First-principles data

Calculations on rhombohedral MgFeHfVO6 (R3, No. 146) with r²SCAN+U yield a calculated band-gap energy of 1.13 eV.